We ran r2SCAN on Ga2Au2Pt3 in R-3m and found that its bulk modulus is 163 GPa. When ordered MnGa0.5Al0.5 in Pmmm is calculated with r2SCAN, the formation energy is -0.28 eV/atom.